Calculated properties

| Formula | System | Theory | Remark | net Bader charge of the iridium atom in the ground state [e] | Bader charge on Ir in the core-hole state, including the charge of the hole [e] |
|---|---|---|---|---|---|
| clean (111) surface of iridium | surface Ir atom (bonded to 9 Ir, and to C of the adsorbate; 0.2 Å above the adsorbate-free surface's top heavy atom) beside reacted HCHO (split into CHO (on Ir) and H (on Ir)), coverage = 0.98/nm2 | r2SCAN on r2SCAN+rVV10 geometries | other products may be lower | 0.04 | -0.12 |